* BH3 on N(CH3)2/Mo(110) at a precoverage of 4.5 N(CH3)2/nm², 1.12 nm² cell: rev-vdW-DF2 (remark: the layer rearranges into a higher form than its reference, and a lower one may exist) net Bader charge on the adsorbate -0.76 e, work function change on adsorption 0.07 eV, highest harmonic wavenumber of the adsorbate 2290 cm-1
* (100)-oriented β-ZrF4 surface, reaction Zr* + DME(g) → Zr(DME)* (DME = 1,2-dimethoxyethane) at a top Zr atom (originally bonded to 6 F), 1.54 nm² cell: HSE06-D3(BJ)//r2SCAN+rVV10 (remark: not checked against measurements) reaction energy of the ligand's uptake -1.48 eV
* diffusion of H toward the bulk at the Co/Si-terminated CoSi2(110) surface, the most weakly bound atom of an adsorbed layer of 9.9 H atoms/nm² (8 per cell), with the others left on the surface, from its most stable site up to 2.15 Å deep to that 2.15 to 4.3 Å deep: BEEF-vdW on rescaled rev-vdW-DF2 geometries (remark: not checked against measurements) overall barrier (without zero-point energy) 0.26 eV
* (01-12) LiTaO3 surface (space group R3c), LiNbO3-type structure, 18.7 Å slab, relaxed in the 1×1 cell, cut between atomic planes 1.03 Å apart, with Li outermost on one side and O on the other, on the side cut with Li outermost, for the O atom 1.61 Å below the outermost atom: r²SCAN (remark: may depend on the slab's thickness) outward displacement from the bulk site 0.09 Å, lateral displacement from the bulk site 0.04 Å, Bader charge -1.32 e, shortest O-Ta distance 1.924 Å
* amorphous Ga-Zn oxide (Ga:Zn = 1:5), O atom (neighbours Ga at 1.77 Å (which has 3 O), Zn at 1.96 Å (4 O), Zn at 2.02 Å (4 O); 1.86 Å from the defect) at an O vacancy (charge +2; the missing O was bonded to 1 Ga and 2 Zn; nearest metals Zn at 2.0 Å, Ga at 2.0 Å, Zn at 2.5 Å, Zn at 3.2 Å and Ga at 3.2 Å), 1 eV broadening, energy scale calibrated to ZnO's measured peak: r2SCAN with a full core hole (remark: such values missed their lab check; a learned potential made the glass) peak energy of the O K-edge absorption (5th of 5 peaks) 546.2 eV
* TiN(111), with a full layer of NH in the places of the next N, surface Ti atom (bonded to 3 N, and to 2 F of the adsorbate; 1.0 Å above the adsorbate-free surface's top heavy atom) beside reacted ClF3 (split into ClF2 (on Ti) and F (on Ti)), coverage 1.08 per nm²: RPBE ΔSCF on r2SCAN+rVV10 geometries (remark: its lab check passed, but had no case like this; an idealized termination; other products may be lower) core-level Ti 2p3/2 binding-energy shift (relative to the substrate's own line) 1.25 eV
* gaseous AlMe2(NC4H8), name: dimethyl(pyrrolidino)aluminium: G0W0@ωB97X-D3(BJ)//ωB97X-D3(BJ) (remark: not checked against measurements) binding energy of occupied level 14 (counted from the highest, with levels of like energy grouped) 19.0 eV, binding energy of occupied level 15 (counted from the highest, with levels of like energy grouped) 19.1 eV, binding energy of occupied level 16 (counted from the highest, with levels of like energy grouped) 21.7 eV, binding energy of occupied level 17 (counted from the highest, with levels of like energy grouped) 23.0 eV, binding energy of occupied level 18 (counted from the highest, with levels of like energy grouped) 23.6 eV, binding energy of occupied level 19 (counted from the highest, with levels of like energy grouped) 27.6 eV
* α-cristobalite SiO2(101) with 4.9 single silanols per nm², band of the O-H stretch of hydrogen-bonded OH bonded to Si (one mode per cell) at the reacting site before the step Zn-O-H* + Hf(NMe2)4 → Zn-O-Hf(NMe2)3* + HNMe2 (earlier: ZnMe2 binds at O-H and loses Me as CH4, then H2O replaces the grafted group's Me with OH, releasing CH4), 1.6 nm² cell: GGA-PBEsol (remark: not checked against measurements) infrared intensity (per cell, field normal to the surface) 370 km/mol
* In adatom on Rh(111): transition-state theory on r2SCAN+rVV10 with PBEsol's prefactor (remark: this method missed its lab check on barriers; the slab's magnetism may be an artefact) rate per path of hopping in the easiest direction (25 °C) 5.2e+10 s⁻¹
* initially bare Si(100), with buckled dimers (p(2×2)), then modified (added HBr: 5.1 per nm²), recoil ejection of H from the surface, kick along the outward normal to the H atom, which has 1 H-Si bond to the surface and lies 1.07 Å below the highest atom, 1.18 nm² cell at 0 K: r2SCAN molecular dynamics (remark: this method missed its lab check on differences between elements' cohesive energies; from the kinematics of one elastic head-on hit from behind, so not a sputtering threshold) minimum He ion energy to give the threshold recoil 5.96 eV, minimum Ne ion energy to give the threshold recoil 21.1 eV, minimum Ar ion energy to give the threshold recoil 39.9 eV, minimum Kr ion energy to give the threshold recoil 81.5 eV, minimum Xe ion energy to give the threshold recoil 127 eV, minimum electron energy to give the threshold recoil 1.76 keV
* non-crystalline Ga-Zn oxide of metal composition Ga:Zn = 5:1, O atom (neighbours Ga at 1.84 Å (which has 3 O), Ga at 1.87 Å (4 O), Ga at 1.94 Å (5 O); 2.93 Å from the defect) at an O vacancy with one H 2.5 Å away (charge 0; as H on metal; the missing O was bonded to 2 Ga and 1 Zn; the metals nearest to the vacant site are Ga at 1.7 Å, Ga at 1.8 Å, Zn at 2.4 Å, Ga at 2.9 Å and Ga at 3.1 Å): HSE06 on r2SCAN geometries (remark: a learned potential made the glass; this form is never the stable one in HSE06) net s spin on the atom (in its PAW sphere) 0.005 electrons, net p spin on the atom (in its PAW sphere) 0.054 electrons
* Cu(dmap)2 adsorbed on Al-terminated θ-CuAl2(001), dmap: 1-dimethylamino-2-propoxide: rev-vdW-DF2 (remark: a bond is so stretched that an adsorbate may be little more than its pieces) shortest bond from adsorbate Cu to surface Cu 2.37 Å, shortest bond from adsorbate Cu to surface Al 2.55 Å
* Al(Me-amd)(C2H5)2 on IrAl(110) terminated by both Al and Ir, Me-amd: N,N'-dimethylacetamidinate: r2SCAN+rVV10//rev-vdW-DF2 (remark: the same calculation in rev-vdW-DF2 missed its lab check on binding energies) harmonic free energy of adsorption at 10 Pa (300 °C) -0.32 eV, harmonic free energy of adsorption at 10 Pa (400 °C) 0.04 eV
* (3OH + H2O)/AlN(0001) with one adsorbate on each top-layer Al, surface Al atom (bonded to 3 N, and to O of the adsorbate; 1.8 Å below the adsorbate-free surface's top heavy atom) beside reacted acetic acid (split into C2H3O2 (on Al) and H (on O)), coverage 1.00 per nm²: r2SCAN ΔSCF on r2SCAN+rVV10 geometries (remark: its lab check passed, but had no case like this; the slab has an unscreened polarization field; the surface is metastable, as it has a lower form; the slab's own field lowers the top's lines by roughly 0.55 eV against the substrate's; other products may be lower) core-level Al 2p3/2 binding-energy shift (relative to the substrate's own line) 0.17 eV, initial-state part of the Al 2p3/2 shift (relative to the substrate's own line) -0.03 eV
* monoclinic ZrO2 (space group P2_1/c), point defect Ir_Zr, charge +2, spin 3/2, about C1 symmetry, nucleus: O with 1 Ir at 1.98 Å and 3 Zr at 2.23 to 2.42 Å, 1.98 Å from the atom with the most spin: HSE principal ¹⁷O hyperfine value (smallest in size) 4.40 MHz, principal ¹⁷O hyperfine value (middle in size) -4.66 MHz, principal ¹⁷O hyperfine value (largest in size) -13.1 MHz, core-polarization part of the isotropic ¹⁷O hyperfine coupling 5.77 MHz
* GaP, (N_P + S_P) complex, charge 0, spin 1/2, about Cs symmetry, nucleus: Ga with 3 P at 2.34 to 2.35 Å and 1 S at 2.40 Å, 4.31 Å from the atom with the most spin: HSE (remark: this charge is never the stable one; the isotropic part lacks core polarization) isotropic ⁶⁹Ga hyperfine coupling a 196 MHz, axial ⁶⁹Ga hyperfine coupling b (A∥ = a + 2b) 7.86 MHz
* protolytic elimination of CH4 from B(CH3)3 + CH3OH to form B(CH3)2(OCH3) in the gas phase: transition-state theory with Eckart tunneling on PBE0-D3(BJ)//ωB97X-D3(BJ) (remark: the same calculation in ωB97M-V missed its lab check on rates) log10 of the rate constant in cm³ molecule⁻¹ s⁻¹ (100 °C, high-pressure limit) -24.6, log10 of the rate constant in cm³ molecule⁻¹ s⁻¹ (200 °C, high-pressure limit) -22.6, log10 of the rate constant in cm³ molecule⁻¹ s⁻¹ (300 °C, high-pressure limit) -21.2, log10 of the rate constant in cm³ molecule⁻¹ s⁻¹ (400 °C, high-pressure limit) -20.1
* pristine bixbyite Y2O3(111), etch step CH3F(g) → CH3 (on 1 O) + F (on 3 Y) (CH3F breaking its C-F bond), 1.94 nm² cell: r2SCAN+rVV10 calculated gap of the thin slab with its surface states (before the step) 3.49 eV, calculated gap of the thin slab with its surface states (at the transition state) 1.62 eV, calculated gap of the thin slab with its surface states (with the products adsorbed) 3.51 eV
* Zn/Sn co-substituted wurtzite GaN with cation-site fractions of 25% Zn and 25% Sn, stress-free, one quasi-random Ga24Zn12Sn12N48 cell, lowest unconstrained path found for polarization reversal in 48 formula units: r²SCAN (remark: not checked against measurements) switching barrier 98.7 meV per formula unit
* a-InGaZnO4 surface at a coverage of 6.9 OH/nm², band of the Si-H stretch of SiH3 bonded to O (the 3rd highest in wavenumber of 3 such; one mode per cell) at the reacting site after the step O-H* + SiH3(NiPr2) → O-SiH3* + HNiPr2, 1.2 nm² cell: GGA-PBEsol (remark: one small patch, and a learned potential made the glass; the product may have lower forms) mean length of the stretching bonds 1.517 Å
* a free-standing (-111) film of 6 cation layers cut from monoclinic (P21/c) HfO2, with 2 H2O taken up on each face, doped with 1 Si for Hf per 44 Å² cell, dopants in the middle layers: one-shot HSE06 on r2SCAN+rVV10 orbitals and geometries (remark: not checked against measurements) solution energy (taking up α-cristobalite and giving off monoclinic HfO2) 2.365 eV per Si
* corundum-type Ga2O3, point defect C_O, charge -1, 1 unpaired electron, no free-carrier scattering, averaged over directions: r2SCAN + T-matrix and Boltzmann transport (remark: this method missed its lab check on dopants that give free carriers; the defect's scattering is probably a little low; leaves out scattering by the defect's spin or reorientation; the change in the bonds probably reaches beyond the atoms calculated) threshold defect concentration (lowering the lattice thermal conductivity at 300 K by 10%) 2e+20 cm⁻³
* monoclinic ZrO2 (P21/c) missing 3.12% of its O atoms, with the resulting vacancies uncompensated, clamped to the polar phase's (001) plane at -2% biaxial strain, in its own lowest orientation, Zr32O62 cell: r²SCAN (remark: not checked against measurements) energy relative to the polar Pca21 film -35.6 meV per formula unit
* SiO2 on Si(111), O atom (bonded to 2 Si at 1.62 to 1.63 Å with an angle of 168°; 2.2 Å from the defect's centre; 3.1 Å into the amorphous SiO2 from the interface) at an O vacancy (charge 0; 1.0 Å into the amorphous SiO2 from the interface) in a stack: PBEsol ΔSCF on HSE06 geometries (remark: atoms' shifts narrowly missed their lab check; one small model of the interface) core-level O 1s binding-energy shift (relative to the mean line inside the amorphous SiO2 without the defect) -0.36 eV, initial-state part of the O 1s shift (relative to the mean line inside the amorphous SiO2 without the defect) 0.24 eV, final-state (screening) part of the O 1s shift (relative to the mean line inside the amorphous SiO2 without the defect) -0.60 eV